Computed values

compound & symmetry & method & intensity reflection coefficient at 450 nm [%] & intensity reflection coefficient at 550 nm [%] & intensity reflection coefficient at 633 nm [%] & intensity reflection coefficient at 650 nm [%] \\
\hline
NbWMo$_{2}$ & P4/mmm & r2SCAN & 58 & 55 & 59 & 60 \\
YbCoGe2 & Cmcm & r2SCAN & 37 & 39 & 47 & 49 \\
Ti$_{9}$W$_{4}$Co & P6$_{3}$/mmc & r2SCAN & 55 & 57 & 58 & 58 \\
YCu9Ga2 & I41/amd & r2SCAN & 55 & 61 & 71 & 73 \\